Calculated properties

amorphous SiO<sub>2</sub> surface with 4.1 OH groups per square nanometer, reaction O-H* + O-Si(OH)3* → (O)2Si(OH)2* + H2O (condensation; following O-H* + SiCl4 → O-SiCl3* + HCl and then O-SiCl3* + H2O → O-SiCl2(OH)* + HCl and then O-SiCl2(OH)* + H2O → O-SiCl(OH)2* + HCl and then O-SiCl(OH)2* + H2O → O-Si(OH)3* + HCl; the grafted Si is bonded to one O of the surface), periodic cell with a 1.45 nm² cross section | transition-state theory on HSE06-D3(BJ)//r2SCAN+rVV10 (remark: not checked against measurements; one patch of a glass that a learned potential made; this method's largest rise lies between other states) | decimal log of the per-second rate constant for surmounting the reaction barrier at 100 °C -2.9 | decimal log of the per-second rate constant for surmounting the reaction barrier at 200 °C 0.2 | decimal log of the per-second rate constant for surmounting the reaction barrier at 300 °C 2.2 | decimal log of the per-second rate constant for surmounting the reaction barrier at 400 °C 3.6